When tetragonal HgSnF6 (P4/mmm) is calculated with r2SCAN+D3(BJ), the density of states within about 0.2 eV of the Fermi level is 0.108 states/eV per atom.
We ran DFT-PBE on orthorhombic GeSc2SeTe3 (Imm2) and found that its calculated band gap is 0.22 eV.
When tetragonal Sc3TiAl2O9 (P4/mmm) is calculated with SevenNet-l3i5 (machine-learned potential), the lowest optical phonon at the zone centre (negative if imaginary) is -276.3 cm⁻¹.
We ran PBE0@PBE on WZ aluminum arsenide (-1.5% biaxial strain parallel to (0001)) and found that its calculated band gap is 2.90 eV. As measured, unstrained AlAs (F-43m) has a band gap of 2.16 eV (298 K).
When La4NiCo2O10 (I4/mmm) is calculated with PBE+U, the volume is 12.2 Å³/atom.
When Sc2ZrHfO7 (Cmc21) is calculated with TPSS, the hole mass (harmonic mean over directions) is 1.492 m_e.
When rhombohedral HfNiSi4 (R-3m) is calculated with MACE-MPA-0 (machine-learned potential), the lowest optical phonon at the zone centre (negative if imaginary) is 96.24 cm⁻¹.
When TaW3Mo2 (Amm2) is calculated with AM05, the density of states within about 0.2 eV of the Fermi level is 0.434 states/eV per atom.